Calculated properties

low-density amorphous InGaZnO4 (4.75 g/cm³), O atom (neighbours Zn at 1.97 Å (which has 5 O), Zn at 2.02 Å (4 O), In at 2.15 Å (5 O), In at 2.23 Å (6 O)), quenched structure 2, no defects, broadening of 1 eV, energy axis shifted so the ZnO peak matches experiment by LAK with a full core hole on r²SCAN geometries (remark: such values missed their lab check; a learned potential made the glass) → oxygen K-edge photoabsorption onset (defined by σ reaching 0.25 Mb) 531.30 eV, O K-edge XAS centroid (528–548 eV) 538.41 eV, E_peak (O K-edge XAS, peak 1 of 3) 533.6 eV, O K-edge absorption peak energy (2nd of 3 peaks) 537.2 eV, O K-edge absorption peak energy (3rd of 3 peaks) 540.5 eV